Compound	Space group	Case	Method	Work function [eV]
Re2YSiC	Cmcm	(001)-oriented surface	DFT-r2SCAN	3.51
InRu3Sc2	P-3m1	(11-20)-oriented surface	DFT-r2SCAN	4.28